F-terminated amorphous Al₂O₃ (7.2 F nm⁻²), surface Al atom (bonded to F and 3 O, and to C of the adsorbate; 1.4 Å below the adsorbate-free surface's top heavy atom) beside intact adsorbed GaEt3, adsorbed at an areal density of 0.90/nm²
functional: r²SCAN ΔSCF on r²SCAN+rVV10 geometries
remark: its lab check passed, but had no case like this; one small patch, and a learned potential made the glass; the surface is metastable, as it has a lower form; a bond of the surface opens
Al 2p3/2 binding energy shift relative to the substrate peak: 0.50 eV
Al 2p3/2 CLS in the initial-state approximation, relative to the substrate peak: 0.64 eV
Al 2p3/2 XPS shift due to final-state effects, measured from the substrate's own peak: -0.14 eV